Computed values

C15H10O2 [P-1] / r²SCAN+D3(BJ) (remark: doubtful: the cell isn't fully relaxed) / electron effective mass 3.49 m₀
hexagonal cadmium monosulfide, +0.5% [1-100] uniaxial strain / rSCAN / electron effective mass 0.14 m₀; vs experiment: unstrained CdS (P63mc): electron mass = 0.2 m_e (0 K)
C2H6Hg2O6Se2 [C2/c, #15], under an applied pressure of 6 GPa / rVV10 / electron effective mass 0.44 m₀
keatite (SiO2) [P43212] / GGA-PBEsol / electron effective mass 0.54 m₀; vs experiment: SiO2 (amorphous): electron mass = 0.5 m_e (film, tunnelling effective mass, thermally grown thin oxide, Fowler-Nordheim tunnelling)
SnSi5C6 [R3, #146], -3% [0001] uniaxial strain / WC / electron effective mass 0.34 m₀
C2H6Mg [P21/c, #14] / r²SCAN+D3(BJ) / electron effective mass 0.44 m₀
C6H4BCl3N2Se [C2/m, #12], under an applied pressure of 1.5 GPa / TASK / electron effective mass 2.61 m₀
Ga2AlB3N6 [P-62m, #189] / r²SCAN+D3(BJ) / electron effective mass 0.67 m₀
ZnMn2TiO6 [R3, #146] / r²SCAN / electron effective mass 2.20 m₀
CdCN2 (cadmium carbodiimide) [R-3m, #166], -2.4% biaxial (0001) strain at constant perpendicular cell length / vdW-DF3-opt1 / electron effective mass 0.71 m₀
Na4K2I5Cl [C2/m, #12] / AM05 / electron effective mass 0.33 m₀
Sc2SSe2 [C2/m, #12] / r²SCAN (remark: doubtful) / electron effective mass 0.44 m₀
Sr2BiTaO6 [Amm2, #38], keeping the Ba2BiTaO6 lattice / r²SCAN (remark: doubtful) / electron effective mass 1.26 m₀
AgC6F5 ((pentafluorophenyl)silver(I)) [Cmcm, #63], +1.12% shear, axes [001] and [100] / r²SCAN+D3(BJ) / electron effective mass 1.41 m₀
CAuClSe [Cmcm, #63], -1.5% biaxial (010) strain at constant perpendicular cell length / r²SCAN+rVV10 / electron effective mass 0.82 m₀
ordered MoTe1.75Se0.25 [Cm, #8], (100) plane strained biaxially by -2.4% / DFT-LDA (remark: doubtful) / electron effective mass 0.47 m₀
LuBiO4 [I41/amd, #141] / GGA-PBEsol / electron effective mass 0.16 m₀
BScN2 [P-3m1, #164] / HSE / electron effective mass 0.94 m₀
ZrSn2Se3S3 [R3, #146] / rev-vdW-DF2 (remark: doubtful: the gap is so narrow that the bands may be inverted) / electron effective mass 0.56 m₀
87R-SiC [R3m], +2.4% biaxial strain in the (0001) plane, other dimensions held / GFN1-xTB (tight binding) / electron effective mass 0.63 m₀; vs experiment: unstrained SiC (α, P63mc): electron mass = 0.6 m_e (averaged effective mass)
SrNa2S2 [P-3m1, #164] / GGA-PBEsol / electron effective mass 0.27 m₀
Lu2AlNbO7 [Cm], +0.8% biaxial strain in the (001) plane / GGA-PBEsol (remark: doubtful) / electron effective mass 2.69 m₀
C18H4F4N4S4 [P-1], at 4.5 GPa / r²SCAN+D3(BJ) / electron effective mass 1.40 m₀
cubic potassium hexabromotellurate(IV) [Fm-3m, #225], -3% [001] uniaxial strain / GGA-PBEsol / electron effective mass 0.34 m₀
RaSnCl6 [R-3, #148] / TASK / electron effective mass 0.89 m₀
Be2Zn3S3Te2 [R3m, #160] / GGA-PBEsol / electron effective mass 0.20 m₀
C14H18Au2Cl4N2 [C2/m, #12] / r²SCAN+D3(BJ) (remark: doubtful) / electron effective mass 1.53 m₀
Yb2CN2Cl2 [C2/m, #12] / HSE / electron effective mass 0.95 m₀
ordered Cd0.6Zn0.4Te0.8Se0.2 [Cm, #8], under an applied pressure of 6 GPa / vdW-DF / electron effective mass 0.09 m₀
CuAuAl2S4 [I-4, #82], under an applied pressure of 2 GPa / r²SCAN / electron effective mass 0.23 m₀
BaBi2HfO6 [R3, #146] / DFT-LDA / electron effective mass 1.01 m₀
Na2H4InO4F [P4/nmm, #129] / GAM / electron effective mass 0.54 m₀